DFT results

At the r2SCAN level, monoclinic Al6Cu (space group C2/m) shows a shortest distance from Al to its first shell of neighbours of 2.584 Å and a longest distance from Al to its first shell of neighbours of 2.850 Å.
According to r2SCAN, monoclinic Al4Ga3InN2P6 (space group Cm) has a shortest distance from Al to its first shell of neighbours of 2.315 Å and a longest distance from Al to its first shell of neighbours of 2.372 Å.
At the HSE06 level, monoclinic Al2Cd2SiGeO8F2 (space group C2) shows a shortest distance from Al to its first shell of neighbours of 1.835 Å and a longest distance from Al to its first shell of neighbours of 1.911 Å.
According to HSE06, monoclinic Al2InGaN4 (space group C2/m) has a shortest distance from Al to its first shell of neighbours of 2.008 Å and a longest distance from Al to its first shell of neighbours of 2.161 Å.
At the r2SCAN level, monoclinic Al5RuCuCo2Pt (space group Cm) shows a shortest distance from Al to its first shell of neighbours of 2.345 Å and a longest distance from Al to its first shell of neighbours of 3.060 Å.